clean monoclinic HfO2(001) surface, F atom (bonded to C; F-C 1.32 Å; one of 2 alike) of intact adsorbed hexafluoroacetylacetone (enol), adsorbed at an areal density of 0.95/nm²
functional: r2SCAN on r2SCAN+rVV10 geometries
remark: the surface is metastable, as it has a lower form; at best metastable, as a reacted form is lower; a bond of the surface opens
ground-state Bader charge of F: -0.66 e
Q_Bader of F (final state, incl. core-hole charge): 0.08 e
extra electrons in the adsorbate's Bader volumes with the core hole relative to the ground state (overestimate of charge transfer): 0.19

clean (10-10) surface of AlN, F atom (bonded to Al of the surface; the higher in binding energy of 2 such) of reacted MoF6 (split into F4Mo (on Al and N) and 2 × F (on Al)), adsorbed at an areal density of 1.08/nm²
functional: r2SCAN on r2SCAN+rVV10 geometries
remark: other products may be lower
ground-state Bader charge of F: -0.86 e
Q_Bader of F (final state, incl. core-hole charge): -0.01 e
extra electrons in the adsorbate's Bader volumes with the core hole relative to the ground state (overestimate of charge transfer): 0.13

clean β-Si3N4(0001) slab, F atom (bonded to C, and to Si of the surface) of intact adsorbed hexafluorobutadiene, adsorbed at an areal density of 0.67/nm²
functional: r2SCAN on r2SCAN+rVV10 geometries
remark: the surface is metastable, as it has a lower form; at best metastable, as a reacted form is lower; less sure, as electrons probably drifted into a level that the hole pulls down
Q_Bader of F (final state, incl. core-hole charge): -0.03 e
extra electrons in the adsorbate's Bader volumes with the core hole relative to the ground state (overestimate of charge transfer): 0.27

hexagonal AlCTa2 (space group P6_3/mmc, #194), fluorine trapped by the tantalum vacancy, F coordination: 3 Al + 1 Ta
functional: DFT-r2SCAN
q_Bader(F): -1.03 e
Bader atomic volume of fluorine: 11.7 Å^3